* 4H-SiC, cadmium on the silicon site (Cd_{Si}), 4H polytype, charge +1, spin 3/2, on the hexagonal site of Si, about C3v symmetry, nucleus: Si with 4 C at 1.86 to 1.88 Å, 1.86 Å from the atom with the most spin, mean of 3 alike, the higher in isotropic coupling's size of 2 such: hybrid DFT (HSE06) (remark: the isotropic part lacks core polarization) principal ²⁹Si hyperfine value (smallest in size) 6.92 MHz, principal ²⁹Si hyperfine value (middle in size) 7.88 MHz, principal ²⁹Si hyperfine value (largest in size) 7.96 MHz